formula	space group	system	theory	remark	lowest resonance frequency of phonon scattering from scattering phase shifts, sharp and broad resonances alike [THz]
diamond cubic Si	Fd-3m	S on Si's site, neutral	r2SCAN + T-matrix	not checked against measurements; rough, as its electronic state depends on the k-points; sensitive to a small gap between the defect's levels	2.7
4H-carborundum	-	Fe at the C position (Fe_C), iron shifted off the quasicubic carbon position in the 4H phase, relaxed geometry, net charge +2, 2 unpaired electrons	r2SCAN + T-matrix	not checked against measurements; the defect's scattering is probably a little low; a charged defect's resonance can depend on the cell's size; leaves out scattering by the defect's spin or reorientation	3.9